Calculated properties

- a 6-atom Nb cluster on α-cristobalite SiO2(101) with 2.4 OSiMe3 and 2.4 OH per nm², lowest heaped or upright form: r2SCAN+rVV10 (remark: may include a change of the surface itself; an atom lies within the surface) d_min(Nb-Nb) in the cluster 2.29 Å, d_min(O_surf) 2.11 Å, net atomic charge summed over the cluster, Bader method 1.57 e, Hirshfeld-partitioned net spin moment on the supported cluster 0.1 μ_B, metal–support adhesion energy of the whole cluster, with the free cluster held in its adsorbed shape (positive if bound) 3.01 eV
- clean Ru(0001) single-crystal surface, ordered monolayer of the carboxylic acid C7HF5O2 (R-COOH → RCOO* + ½ H2, R = pentafluorophenyl), 3.97 molecules per square nanometre, with 2 in the computational cell: r2SCAN+rVV10 on rev-vdW-DF2 geometries (remark: not checked against measurements) energy change per molecule on reaction of the gas with the uncoated surface (negative if energy is released) -2.13 eV, WF of the uncoated surface 5.17 eV
- Au(100) surface carrying 17.8 adsorbed chlorine atoms per nm², with no termination before adsorption, removal of one surface atom as AuCl(g), A = 1.34 nm² per surface cell: r2SCAN+rVV10 (remark: not checked against measurements; a lower structure may exist; a rebuilt layer, which a real surface needn't reach; an upper bound) removal energy at the easiest site found, with any ligands taken from the surface 2.25 eV
- zinc-blende SiGe, gold-on-silicon substitution, an ordered alloy, charge 0, spin 1/2, about Cs symmetry, nucleus: Si with 4 Ge at 2.40 to 2.42 Å, 4.5 Å from the atom with the most spin, mean of 2 alike: HSE06 (remark: not the lowest state that a search found; the ground state is unsure; sensitive to the k-mesh; the isotropic part lacks core polarization) smallest-magnitude principal value of the ²⁹Si hyperfine tensor -8.88 MHz, ²⁹Si hyperfine parameter A2 (principal values ordered by magnitude) -9.40 MHz, ²⁹Si principal hyperfine coupling constant of largest magnitude -15.0 MHz
- bare β-Si3N4(0001), O atom (in C5HF6O2; bonded to C, and to Si of the surface; one of 2 alike) of reacted hexafluoroacetylacetone (enol) (split into C5HF6O2 (on N and Si) and H (on N)), coverage 0.67 per nm²: r2SCAN+rVV10 (remark: the surface is metastable, as it has a lower form; other products may be lower) d(O–C) 1.46 Å, O–Si(surf) bond length 1.68 Å, Δz above the uppermost heavy atom of the adsorbate-free surface 1.1 Å
- MgAl₂O₄ (amorphous), one Ne atom, at one cell's bottleneck, in a ring of 5 Al and 5 O atoms, centred 1.16 Å from the nearest atom of the undisturbed glass, closest contact Ne to Al 2.15 Å: r2SCAN on r2SCAN+rVV10 geometries (remark: not checked against measurements; a learned potential made the glass; bonds of the glass change) permeation activation energy EP (maximum along the most favorable pathway through the glass, measured from the free gas) 2.97 eV, bottleneck energy of the easiest diffusion path through the glass, relative to the most stable site 2.45 eV
- Fd-3m Ge_(1−x)Zn_x with x = 1.56% (6.8×10²⁰ substitutional Zn atoms per cm³), neutral dopants on a regular lattice, r2SCAN cell of the dopant-free crystal, SOC off, L valley used for the CBM: TASK on r2SCAN geometries (remark: not checked against measurements; the Fermi level is uncertain) hole Fermi energy measured down from the top of the valence band 0.496 eV, distance of the Fermi level below the bottom of the conduction band 1.160 eV
- trifluoroacetylacetone (enol) adsorbed on bare monoclinic ZrO2(-111), coverage 0.75 per nm², reacted: split into C5H4O2F3 (on Zr) and H (on O), 1 O-H bond opened: ωB97M-V//r2SCAN+rVV10 (remark: not checked against measurements; other products may be lower) adsorption energy of the reacted state relative to the gas-phase molecule (negative if exothermic) -3.08 eV
- Nb_4 on unpassivated Ge(100) p(2×2) (buckled-dimer reconstruction), not reacted with the substrate: HSE06+D3(BJ)//r2SCAN+rVV10 (remark: the same calculation in r2SCAN+rVV10 missed its lab check; an atom lies within the surface; may include a change of the surface itself; the flat form isn't level) flat-lying to heaped or upright conversion energy 1.38 eV
- outward migration of carbon at the Al/Ru-terminated (110) surface of RuAl, 1.3 × 10¹⁴ C atoms/cm², migration from the most favorable site 2.15–4.3 Å deep to the most favorable one no deeper than 2.15 Å: BEEF-vdW on rescaled rev-vdW-DF2 geometries (remark: not checked against measurements) overall energy barrier without zero-point correction 1.28 eV
- hydroxylated m-HfO₂(-111) surface (OH coverage: 2.3 nm⁻² terminal, 2.3 nm⁻² bridging), band of the C-H stretch of CH3 bonded to C (mixed with the C-H stretch of CH2 bonded to C and Ga; one mode per cell) at the reacting site after the step O-H* + GaEt3 → O-GaEt2* + C2H6, A_cell = 1.3 nm²: r2SCAN+rVV10 (remark: the product may have lower forms) d_avg of the bonds involved in the stretching mode 1.096 Å, longitudinal Cartesian force constant between the bonded atoms 28.9 eV/Å², contribution of the assigned motion to the band 56 %
- wurtzite gallium nitride in P6₃mc, no. 186, fluorine–fluorine defect pair (Fᵢ–Fᵢ), charge state -2, Cs symmetry: r²SCAN length of the shortest F–Ga bond at the defect center in a supercell of 72 lattice sites with single-k-point sampling 1.918 Å, d(F–Ga) (2nd shortest bond at the defect, 72-site cell, 1 k-point) 1.925 Å, total magnetic moment (spin contribution) 0 μ_B
- ferroelectric strontium bismuth tantalate, chromium at an interstitial site: r²SCAN closest chromium–oxygen distance, charge state +6 1.64 Å, closest chromium–oxygen distance, charge state +5 1.63 Å, closest chromium–oxygen distance, charge state +4 1.74 Å, closest chromium–oxygen distance, charge state +3 1.85 Å, closest chromium–oxygen distance, charge state +2 1.94 Å, closest chromium–oxygen distance, charge state +1 1.94 Å
- F/Si(100) at a coverage of 13.5 atoms/nm² (starting from the clean p(2×2) buckled-dimer surface), one impact of a neutral 25 eV Ne atom, at normal incidence onto a 0 K slab, aimed 0.1 Å from the highest Si, flight line 1.30 Å from F (height 0.8 Å above the top) and 1.50 Å from F (height 0.6 Å above the top): r²SCAN (remark: not checked against measurements; one trajectory, not a mean) net impact-induced energy change after slab relaxation, counting departed species at rest and taking the unimpacted slab plus free projectile as zero 3.37 eV
- an Al vacancy with added H near the interface of amorphous Al2O3 on amorphous InGaZnO4, 1.8 Å into the amorphous Al2O3 from interface 1: HSE06 (remark: one site in one model; a metastable level; the passivant doesn't stay bonded at the defect; its depth differs with its charge; this method missed its lab check) (0/-1) charge transition level above the VBM of amorphous InGaZnO₄ 1.69 eV
- amorphous oxide of Ga and Zn in the atomic ratio 1:2, O atom (bonded to 2 Ga and 1 Zn at 1.80 to 2.02 Å), defect-free, melt-quenched sample 4: r2SCAN with semicore states (remark: such values missed their lab check; a learned potential made the glass) C_Q(¹⁷O) 5.13 MHz
- amorphous multicomponent oxide with In, Ga and Zn cations in a mole ratio of 2:3:1, O atom (bonded to 1 In, 1 Ga and 1 Zn; 2.85 Å from the defect) at an O vacancy (charge +2; the missing O was bonded to 2 Ga and 1 Zn; nearest metals Zn at 2.2 Å, In at 2.5 Å, Ga at 2.7 Å, Ga at 3.0 Å and Zn at 3.2 Å): LAK on r2SCAN geometries (remark: such values missed their lab check; a learned potential made the glass) C_Q(¹⁷O) 5.84 MHz
- O vacancy with added H near the amorphous La₂O₃/amorphous SiO₂ interface, a-La₂O₃ side of interface 1, d = 2.4 Å: HISS (remark: one site in one model; the glass itself may hold the carrier; includes a wider rearrangement of the stack; the same calculation in HSE06 missed its lab check) (0/-1) charge transition level above the VBM of amorphous La₂O₃ 4.71 eV
- amorphous Al2O3 between Mo(110) electrodes with 6.2 more O per nm², added C atom (bonded to 5 Mo at 1.97 to 2.18 Å; in the electrode's outer plane) at interstitial C (in the electrode's outer plane) in a stack: r2SCAN ΔSCF (remark: atoms' shifts narrowly missed their lab check; one small model of the interface; the stack has a lower, rebuilt form; includes a wider rearrangement of the stack; the oxide's binding energies are probably too high) C 1s BE (vs. EF, calibrated to one measured line) 282.63 eV
- intermediate in the aqueous cleavage of the Si-N bond of SiCl(OH)2-NHSiH3 (a cluster model of nitride with leftover Cl) by HF with HCl, 3 further explicit waters, etchant at 1 mol/L, its parts already together, associative path; at this point: adduct: B3LYP-D4/C-PCM Si(central)–N(leaving) bond length 1.923 Å, new-bond length d(Si–F) 1.625 Å, angle θ between the newly formed bond and the bond to the leaving group (LG) 89 °
- amorphous multicomponent oxide with In, Ga and Zn cations in a mole ratio of 1:4:1, Ga atom (bonded to 4 O at 1.80 to 1.87 Å), defect-free, melt-quenched sample 7: r2SCAN with semicore states (remark: such values missed their lab check; a learned potential made the glass) ⁷¹Ga quadrupolar coupling constant C_Q -19.7 MHz
- tantalum (Ta) in Im-3m, no. 229, sulfur replacing tantalum at the 71-degree mixed (1/2)⟨111⟩ dislocation, 1/2⟨111⟩(110) slip system, dislocation line along ⟨111⟩, one defect every 8.5 Å along the dislocation: r2SCAN on PBEsol geometries (remark: this method missed its lab check) binding energy to the dislocation (positive = attractive) 1.85 eV
- HfSiO₄ (amorphous), reaction Si-O + H2S → Si-SH + H-O of one molecule with one Si-O bond, for cleavage of an individual 1.63 Å Si–O bond chosen for a low-lying transition state, target Si bearing 4 O, departing O shared by 1 Si and 1 Hf, bridging angle 121°: PBE0-D3(BJ) on r2SCAN+rVV10 geometries (remark: the same calculation in r2SCAN+rVV10 missed its lab check on reaction energies; a learned potential made the glass; other bonds change too; the search is unsure in glasses with a metal) overall reaction energy from the free gas molecule and guest-free glass to the product (negative if downhill) 0.25 eV
- amorphous oxide of In and Ga in the atomic ratio 1:1, O atom (bonded to 2 In and 1 Ga; 2.93 Å from the defect) at an O vacancy (charge 0; the missing O was bonded to 1 In and 2 Ga; nearest metals In at 1.3 Å, Ga at 1.6 Å, In at 3.5 Å, Ga at 3.5 Å and Ga at 3.5 Å): HSE06 on r2SCAN geometries (remark: such values missed their lab check; a learned potential made the glass; includes a lasting rearrangement of the glass) C_Q(¹⁷O) 5.26 MHz
- amorphous oxide of In and Zn in the atomic ratio 1:5, no defects: r2SCAN ΔSCF (remark: such values missed their lab check; a learned potential made the glass) sample-minus-crystalline In₂O₃ shift in the mean O 1s − In 3d binding-energy difference, averaged over 6 quenched samples -0.02 eV, lowest value over 6 quenched samples of the change in the mean O 1s less In 3d binding-energy difference relative to crystalline In₂O₃ -0.11 eV, sample-minus-crystalline In₂O₃ shift in the mean O 1s − In 3d binding-energy difference, max over 6 quenched samples 0.07 eV, 1σ scatter of the shift in mean BE(O 1s) − mean BE(In 3d) over 6 quenched structures 0.07 eV, sample-minus-crystalline ZnO shift in the mean O 1s − Zn 2p binding-energy difference, averaged over 6 quenched samples -0.44 eV, lowest value over 6 quenched samples of the change in the mean O 1s less Zn 2p binding-energy difference relative to crystalline ZnO -0.57 eV
- zinc-blende cadmium telluride, titanium-on-cadmium substitution: DD-RSH-CAM (remark: this method missed its lab check on levels) emission FWHM at 300 K for electron capture in charge state +1 0.27 eV
- pre-reactive complex for the protonolysis reaction MoCl₅ + PH₃ → Mo(PH₂)Cl₄ + HCl in the gas phase, multiplicity: doublet: PW6B95-D3(BJ)//ωB97X-D3(BJ) (remark: not checked against measurements) H_rel (298 K, separated reactants as zero) -64.8 kJ mol⁻¹
- Ge dangling bond bonded to two Si atoms and one Ge atom near the interface between SiO₂ and fully relaxed Si₀.₅Ge₀.₅(001), 0.9 Å into the Si0.5Ge0.5 from interface 1, total charge 0, reaction: Ge-H + H′2 → Ge-H′ + HH′: r²SCAN (remark: one path at one site in one model; the same calculation in HSE06 missed its lab check) energy of the initial state with respect to a lone neutral passivated site and a free H₂ molecule 0.00 eV, final-state energy relative to the isolated neutral passivated site and gas-phase H₂ 0.00 eV
- reactant complex of the gas-phase oxidative addition Ru(cod)(CO)2 + SiH2Cl2 → Ru(SiH2Cl)(cod)Cl(CO)2, singlet; cod: 1,5-cyclooctadiene: ωB97M-V//ωB97X-D3(BJ) (remark: not checked against measurements) H_rel (298 K, separated reactants as zero) -40.6 kJ mol⁻¹
- atomic Cl adsorbed on Si-terminated CoSi2(111) precovered with 5.4 N per nm², 1.12 nm² cell: optB88-vdW//rev-vdW-DF2 (remark: the same calculation in rev-vdW-DF2 missed its lab check on clean surfaces; the surface itself rearranges; the layer rearranges into a lower form than its reference; may include a further rebuilding of the surface; the layer is metastable) binding energy to the surface (negative if bound) -3.32 eV, ΔE_ads relative to the clean surface (positive = weaker adsorption) -0.17 eV
- 4H-SiC (space group P6₃mc) in which Tl replaces 2.78% of the C atoms (1.3×10²¹ cm⁻³), neutral dopants repeated periodically, hexagonal (h) site with 4 Si neighbors, r2SCAN lattice constants of the undoped host, site symmetry 3m: r²SCAN (remark: not checked against measurements; another form is close in energy, and other methods may prefer it) mean Δa/a0 (free cell) 1.055 %, fractional change in the c lattice constant if the supercell were relaxed 1.308 %, basal-plane strain upon cell relaxation 0.928 %, solute lattice expansion coefficient (linear strain per solute number density) 7.85 Å^3, calculated shift in band-gap energy when only the dopants' lattice strain is included -0.017 eV
- ML NbOCl₂ (structure type: NbOI₂), at +4% strain along the halogen-bridged axis with the other axis held, uniform polarization reversal at fixed lattice: HSE06 on r2SCAN+rVV10 geometries (remark: not checked against measurements; not at this method's own saddle) polarisation switching barrier 36.52 meV per 8-atom cell